First-principles data

- CrNiP2S6 (space group P21, no. 4): r²SCAN+rVV10 calculated energy band gap 0.00 eV
- ordered Hg0.3Cd0.7F2 (space group C2/m, no. 12): r²SCAN+rVV10 calculated energy band gap 2.70 eV
- Sn5Ni25CsTe10 (space group P4/m, no. 83): r²SCAN+rVV10 calculated energy band gap 0.00 eV
- GaCu8La7O16 (space group P-1, no. 2): r²SCANh calculated energy band gap 2.96 eV
- BaSrCuSF3 (space group P4/nmm): HSE06 calculated energy band gap 2.96 eV
- Au2ZnGeO4 (space group I-42d, no. 122): HSE06 calculated energy band gap 1.30 eV
- InLa3O6 (space group P21/c, no. 14): TASK calculated energy band gap 5.46 eV
- Na24Cs5 (space group I-43m, no. 217): r2SCAN calculated energy band gap 0.00 eV
- Y3O4I (space group P4/mmm, no. 123): r2SCAN calculated energy band gap 2.23 eV
- Sr29La2O32 (space group I4/mmm): HSE06 calculated energy band gap 4.57 eV
- RbSi11P3 (space group P2/m, no. 10): HSE06 calculated energy band gap 1.21 eV
- Sr4SnSe2S3 (space group Imm2): r2SCAN calculated energy band gap 1.08 eV
- K3Ta2As4O12Cl (space group P-3): HSE06 calculated energy band gap 4.31 eV
- CdAsSe2Br (space group C2/m): HSE06 calculated energy band gap 1.47 eV
- In3AsSe3 (space group R3m, no. 160): HSE06 calculated energy band gap 1.38 eV
- 10H-silicon carbide (space group P3m1, no. 156): HSE06 calculated energy band gap 2.90 eV [measured: SiC (2H, P63mc): band gap 3.33 eV (indirect)]
- MoNbCuO6 (space group P21, no. 4): HSE06 calculated energy band gap 1.56 eV
- MgMnO3 (space group R3c): HSE06 calculated energy band gap 2.35 eV
- HfMo2O8 (space group P-31c): HSE06 calculated energy band gap 4.72 eV
- ordered Sc2Te0.5S2.5 (space group C2, no. 5): G0W0 with spin-orbit coupling calculated energy band gap 2.21 eV
- LiBaAgTe2 (space group I-4m2): r²SCANh calculated energy band gap 1.67 eV
- CsSi3BP4 (space group P21/m, no. 11): an optimally tuned hybrid with spin-orbit coupling calculated energy band gap 2.36 eV
- ordered SrZr0.25Ti0.75O3 (space group Pmmm, no. 47): r²SCANh calculated energy band gap 3.33 eV
- RbAsS6 (space group P21/m, no. 11): r²SCAN+rVV10 calculated energy band gap 1.58 eV